Computed values

* Co5NiGa6 (Cmmm): HSE06 hybrid DFT density of states within about 0.4 eV of the Fermi energy 0.299 states/eV per atom, spin polarisation in the vicinity of the Fermi level -16.84 %, highest spin magnetic moment among all atomic sites 1.283 μ_B
* MnAgZn (P4/nmm, tetragonal), neutral Zn vacancy (V_{Zn}), 24-atom cell, from the pure elements: vdW-DF2 (remark: doubtful: it includes the strain energy of another functional's geometry) ΔEf 3.96 eV
* La2InSi2 (P4/mbm), neutral Si vacancy, 30-atom cell, from the pure elements: r²SCAN+SOC ΔEf 1.23 eV
* CoNi2Cu2Al5 (P4mm), Zn substituting for Cu (next to 8 Al, 5 Cu and 1 Ni), 1 in 8: DFT (PBEsol) density of states within about 0.4 eV of the Fermi energy 0.368 states/eV per atom, spin polarisation in the vicinity of the Fermi level 0.80 %, highest spin magnetic moment among all atomic sites 0.439 μ_B